DFT-r2SCAN run on CsPuP2O8 (space group P-3) finished: sizes of spin moments (with spin-orbit coupling, Pu) = 2.61 μB, net spin moment (with spin-orbit coupling) = 2.84 μB per formula unit
DFT-r2SCAN run on FeRh4Zn2Sn (space group P4/mmm) finished: sizes of spin moments (with spin-orbit coupling, Fe) = 3.48 μB, sizes of spin moments (with spin-orbit coupling, Rh) = 0.33 μB, net spin moment (with spin-orbit coupling) = 4.59 μB per formula unit
r²SCAN+U run on PtFeMg2O6 (space group R3) finished: sizes of spin moments (with spin-orbit coupling, Fe) = 3.88 μB, sizes of spin moments (with spin-orbit coupling, Pt) = 0.18 μB, net spin moment (with spin-orbit coupling) = 4.15 μB per formula unit
r²SCAN+U run on U2CmO6 (space group Cc) finished: sizes of spin moments (with spin-orbit coupling, Cm) = 6.27 μB, net spin moment (with spin-orbit coupling) = 9.63 μB per formula unit
DFT-r2SCAN run on Pt3RhLa2Ge4 (space group P-4m2) finished: sizes of spin moments (with spin-orbit coupling, Rh) = 0.10 μB, sizes of spin moments (with spin-orbit coupling, Pt) = 0.01 μB, net spin moment (with spin-orbit coupling) = 0.15 μB per formula unit
r²SCAN+U+rVV10 run on Tl2MnBr5 (space group P4/mmm) finished: sizes of spin moments (with spin-orbit coupling, Mn) = 4.09 μB, net spin moment (with spin-orbit coupling) = 4.01 μB per formula unit
DFT-r2SCAN run on Np2SrRb2O7 (space group I4/mmm) finished: sizes of spin moments (with spin-orbit coupling, Np) = 1.62 μB
r²SCAN+rVV10 run on Cs3PaCl7 (space group Cm) finished: sizes of spin moments (with spin-orbit coupling, Pa) = 0.85 μB, net spin moment (with spin-orbit coupling) = 0.93 μB per formula unit
r²SCAN+U run on TaCoCa2O6 (space group P21/m) finished: sizes of spin moments (with spin-orbit coupling, Co) = 2.98 μB
r²SCAN+U run on Fr2TlCeF6 (space group Fm-3m) finished: sizes of spin moments (with spin-orbit coupling, Ce) = 0.92 μB, net spin moment (with spin-orbit coupling) = 0.99 μB per formula unit
r²SCAN+rVV10 run on Sn2CrTl3Te6 (space group C2/m) finished: sizes of spin moments (with spin-orbit coupling, Cr) = 3.12 μB
DFT-r2SCAN run on Co14NiIr (space group P4/mmm) finished: sizes of spin moments (with spin-orbit coupling, Co) = 1.97 μB, sizes of spin moments (with spin-orbit coupling, Ni) = 0.77 μB, sizes of spin moments (with spin-orbit coupling, Ir) = 0.71 μB, net spin moment (with spin-orbit coupling) = 27.46 μB per formula unit
r²SCAN+U+rVV10 run on Mn3TlK4Br12 (space group Im-3m) finished: sizes of spin moments (with spin-orbit coupling, Tl) = 0.19 μB, sizes of spin moments (with spin-orbit coupling, Mn) = 4.41 μB
DFT-r2SCAN run on Ga6Fe2Hf3 (space group Pmmn) finished: sizes of spin moments (with spin-orbit coupling, Fe) = 2.54 μB
DFT-r2SCAN run on SnAlLa2 (space group P21/m) finished: sizes of spin moments (with spin-orbit coupling, La) = 0.17 μB, net spin moment (with spin-orbit coupling) = 0.98 μB per formula unit
r²SCAN+rVV10 run on USn2Se4 (space group Pbam) finished: sizes of spin moments (with spin-orbit coupling, U) = 1.88 μB, net spin moment (with spin-orbit coupling) = 1.91 μB per formula unit
DFT-r2SCAN run on V4Bi3EuO16 (space group P-4m2) finished: sizes of spin moments (with spin-orbit coupling, Eu) = 5.92 μB, net spin moment (with spin-orbit coupling) = 5.97 μB per formula unit
r²SCAN+U run on MnZn2Ac3O9 (space group P-3m1) finished: sizes of spin moments (with spin-orbit coupling, Mn) = 2.60 μB, net spin moment (with spin-orbit coupling) = 4.00 μB per formula unit
r²SCAN+rVV10 run on CsGdMnTe3 (space group Cmcm) finished: sizes of spin moments (with spin-orbit coupling, Gd) = 7.00 μB, sizes of spin moments (with spin-orbit coupling, Mn) = 4.27 μB
r²SCAN+rVV10 run on PuRb2Br6 (space group P4/mnc) finished: sizes of spin moments (with spin-orbit coupling, Pu) = 3.81 μB, net spin moment (with spin-orbit coupling) = 3.88 μB per formula unit
r²SCAN+rVV10 run on Cs3AcU2Te6 (space group C2/m) finished: sizes of spin moments (with spin-orbit coupling, U) = 2.68 μB, net spin moment (with spin-orbit coupling) = 5.79 μB per formula unit
r²SCAN+U+rVV10 run on NiHI3 (space group P-1) finished: sizes of spin moments (with spin-orbit coupling, Ni) = 1.52 μB
DFT-r2SCAN run on Pd9TaZr2 (space group P4/mmm) finished: sizes of spin moments (with spin-orbit coupling, Ta) = 0.00 μB, net spin moment (with spin-orbit coupling) = 0.00 μB per formula unit
r²SCAN+U run on UGeMoO6 (space group P42nm) finished: sizes of spin moments (with spin-orbit coupling, U) = 0.93 μB, sizes of spin moments (with spin-orbit coupling, Mo) = 1.71 μB, net spin moment (with spin-orbit coupling) = 3.93 μB per formula unit